First-principles data

r²SCAN ΔSCF on r²SCAN+rVV10 geometries predicts that a surface Hf atom (bonded to 6 O, and to N of the adsorbate; 1.0 Å below the adsorbate-free surface's top heavy atom) beside the adsorbed product of the step O-H* + Sn(NMe2)4 → O-Sn(NMe2)3* + HNMe2 on hydroxylated monoclinic HfO2(001), with 7.6 bridging OH per nm² (coverage 0.95 per nm²) (remark: its lab check passed, but had no case like this; the product may have lower forms; less sure for a transition metal in a compound) has a binding energy offset of the hafnium 4f7/2 photoemission peak from the substrate's own peak of -0.06 eV, a Hf 4f7/2 initial-state shift vs. the substrate line of -0.13 eV and a final-state (screening) contribution to the Hf 4f7/2 binding energy shift from the substrate line of 0.07 eV.